Calculated properties

crystal, space group, functional, direct absorption coefficient at 589 nm [per μm], photovoltaic efficiency limit of a 0.5 μm film from direct optical transitions [%]
cubic BaCaAgBi, No. 216, r2SCAN+rVV10 shifted to the HSE06 gap, 26, 0.9